- Na6H2ClF3 (Cm): WC theoretical Eg (direct) 3.647 eV